Zr2TiNb3 [P-6m2] was studied in LDA (VWN) (remark: doubtful: it includes the strain energy of another functional's geometry), where its energy of mixing from ZrTi2 and ZrNb2 in the P-6m2 structure equals 15.63 meV/atom.